Computed values

Calculations on gaseous CuClBr (name: bromochlorocopper) with ωB97M-V//ωB97X-D3(BJ) (remark: not checked against measurements; the double hybrid and the other functionals disagree) yield an EA_vert of 4.15 eV, an EA (adiabatic) of 4.20 eV and a first VDE of the corresponding monoanion of 4.34 eV.